First-principles data

Fe$_3$Ga$_3$Mn$_2$ (space group Pmmm, no. 47) by r2SCAN meta-GGA -> 3d orbital population per Mn atom (occupied states) 5.8, centre of gravity of the occupied Mn 3d states with respect to the Fermi energy -2.47 eV, 3d orbital population per Fe atom (occupied states) 6.8, centre of gravity of the occupied Fe 3d states with respect to the Fermi energy -2.62 eV, 4s orbital population per Ga atom (occupied states) 1.2, centre of gravity of the occupied Ga 4s states with respect to the Fermi energy -7.46 eV